Q: What does GGA-PBE give for a 2D sheet of WTeS (No. 12) (2-layer)?
A: The electron affinity χ is 3.6 eV.

Task: estimate the GGA-PBE result for o-HfO2 (100) (No. 29) (d_slab = 7.9 Å).
Answer: electron affinity χ 3.0 eV
Experimentally, HfO2 (phase not stated) has an electron affinity of 2.7 eV.

Q: What does GGA-PBEsol give for the (010) surface of AgTlSe (Pnma) (11.5 Å film)?
A: The electron affinity χ is 3.9 eV.

Q: What does r²SCAN give for the (110) surface of SnPtSe4 (Imma) (5.4 Å film)?
A: The electron affinity χ is 5.3 eV.

Task: estimate the HSE result for the (010) surface of AlBN2 (Pmc21) (5.0 Å film).
Answer: electron affinity χ 2.9 eV

Task: estimate the HSE result for a sheet of ZrTi2SnS8 (P2) (2 layers) (remark: doubtful: the cells may differ in a second way, such as a distortion that only some of them made, so their differences needn't come from the stated change).
Answer: electron affinity χ 5.8 eV

Q: What does HSE06@PBE give for α-AlLiO2 (11-20) (No. 166) (d_slab = 8.5 Å)?
A: The electron affinity χ is 2.0 eV.

Task: estimate the r²SCAN result for BiCoTi (110) (No. 216) (d_slab = 8.4 Å).
Answer: electron affinity χ 3.9 eV